DFT results

Hf3Nb2Ge3 (P63/mcm) by r2SCAN → incompressibility 157 GPa
Hf3AlC2 MAX phase, interstitial Cl by r2SCAN → interstitial chlorine binding energy 0.28 eV, relaxation volume of one Cl interstitial 13.4 Å³, change in total magnetization of the cell upon insertion of one Cl atom 0.00 Bohr magnetons
CN (R-3m) by HSE06 → calculated Eg^dir 3.05 eV
KPb4Se5 (C2/m), (31-2) slab by r2SCAN+rVV10 → work function φ 4.77 eV
TaBeB (P63/mmc), (10-13) slab by r2SCAN → γ_surf 3.67 J/m²
La3Co2Ga3 (C2/m) by r2SCAN → incompressibility 66 GPa
UMn4Al8 (I4/mmm) by r2SCAN → incompressibility 101 GPa
Rb2Cu2SnTe4 (Ibam) by r2SCAN+rVV10 → mass density 5.31 g/cm^3, decomposition energy (negative if stable) 35 meV atom⁻¹, cohesion energy 3.16 eV atom⁻¹
Sr2CaPd3O6 (Fmmm) by r2SCAN → mass density 5.95 g/cm^3, decomposition energy (negative if stable) 85 meV atom⁻¹, cohesion energy 4.74 eV atom⁻¹
Hf2Co3Ni4 (C2) by r2SCAN → cell volume per atom 12.7 Å³ per atom
Rb2SnAs2 (Ibam), (010) surface by RPBE (remark: relaxed again to a volume 13% larger than its try's) → energy of oxygen adsorption with the revised Perdew–Burke–Ernzerhof (RPBE) functional 0.51 eV, adsorption energy of CO calculated with the RPBE functional -0.13 eV, E_ads(O) − E_ads(CO) (RPBE) 0.64 eV
Ga7Te10 (R32), interstitial Mg by r2SCAN+rVV10, against HSE06's band edges → donor CTL below the CB minimum 0.90 eV, trap depth of the deepest defect level, relative to the nearest band edge 0.68 eV
HfZrC (C2/m) by r2SCAN → mass density 9.27 g/cm^3, decomposition energy (negative if stable) 42 meV atom⁻¹, cohesion energy 7.30 eV atom⁻¹, density of states at the Fermi energy 0.58 per eV per atom
GeSb4Se8 (F-43m) by HSE06 → calculated band-gap energy 0.88 eV
hexagonal Ni3Sn, (0001) slab, no spin by PBEsol → work function φ 4.83 eV
Sc5TaC4 (Cm) by r2SCAN+rVV10 → enthalpy of formation -0.42 eV atom⁻¹
MgPt5P (P4/mmm) by r2SCAN → magnetic moment per atom 0.00 μ_B/atom
Ba2PrRuO6 (C2/m) by r2SCAN+rVV10, without spin-orbit coupling, averaged at 300 K, over all directions → direction-averaged hole mass 3.72 m₀
GaHf6N3 (P21/m) by LDA → cell volume per atom 14.6 Å³ per atom
HfRu3B (Pm-3m) by r2SCAN → cell volume per atom 13.7 Å³ per atom
Hg8Cd3FeTe12 (P1), (101) slab by r2SCAN+rVV10 (remark: may be polar) → γ_surf 0.36 J/m²
Ta7Mo (Im-3m) by r2SCAN → shear modulus 66 GPa, Young's modulus (Y) 180 GPa
GaTiTaO6 (P42nm), O vacancy by the study of a defect (r2SCAN, against HSE06's band edges, with one trapped carrier's self-interaction removed) → formation energy of V_O at midgap in the O-poor limit -0.62 eV
Zr3Pd3Sb4 (I-43d) by HSE06+D3 → cell volume per atom 19.6 Å³ per atom
Ga4Se3S (P-6m2), (0001) slab by r2SCAN+rVV10 → E_vac − E_VBM (semilocal DFT) 5.22 eV, EA (semi-local DFT) 3.81 eV
CoAl2 (Fd-3m) by r2SCAN → shear modulus 85 GPa, Young's modulus (Y) 212 GPa
Ni8GaAs2 (Immm) by PBEsol → enthalpy of formation -0.27 eV atom⁻¹
Bi3SbS6 (R3m) by HSE06+D3 → calculated Eg^dir 0.96 eV, mass density 6.40 g/cm^3, decomposition energy (negative if stable) 62 meV atom⁻¹
Ba4ZrN4 (P-1) by HSE06 → magnetic moment per atom 0.00 μ_B/atom
Sc4C3 (I-43d) by r2SCAN → energy of the next band above the CBM at the same k-point, relative to the CBM 0.00 eV, closest approach in energy of the top valence band to the next lower band around the VBM 0.00 eV, mh* along the lightest direction 0.21 m₀, largest principal effective mass of holes 0.21 m₀, splitting between the spin-up and spin-down valence band maxima 0.00 eV, energy separation between the highest and second-highest valence bands at the VBM k-point 0.00 eV
Na2SnO2 (sodium stannite) (P-1), (010) slab by r2SCAN+rVV10 → γ_surf 0.48 J/m²
Rh16Pt7Ge (Cm), (20-1) slab by r2SCAN → γ_surf 2.29 J/m²